Computed values

Ru3Ga (I4/mmm), (100) surface, 5.6 Å film / r²SCAN / work function 4.81 eV
tetrataenite (FeNi) / PBEsol / formation energy -0.05 eV per atom
CrMo5Si2 (P-4m2) / PBE / density 8.530 g/cm³ / mean distance to the nearest neighbour 2.479 Å / lattice constant a 4.885 Å / lattice constant c 4.795 Å / mean distance from Cr to its 14 nearest neighbours 2.819 Å / mean distance from Mo to its 14 nearest neighbours 2.822 Å
GeO8Pb2Si (C2/m) / PBE / formation energy -1.34 eV per atom
AlCu3 (P4/mmm), neutral V_Al, Cu-rich environment, 32 atoms per supercell / PET-OMat-S (machine-learned potential) / formation energy 0.97 eV
As2Cu2Sr (P-3m1), S_As, 16.7% S doping / PBEsol / density of states within about 0.4 eV of the Fermi level 0.607 states/eV per atom
Co2Si2Th (I4/mmm) / PBEsol / lowest optical phonon at the zone centre (negative if imaginary) 143.1 cm⁻¹
MoVS2Te2 (P3m1), neutral Te-on-Mo antisite, 24-atom cell / PBE+D3(BJ) / mean outward shift of the defect site's first shell of neighbours 0.220 Å / largest shift of a host atom 0.305 Å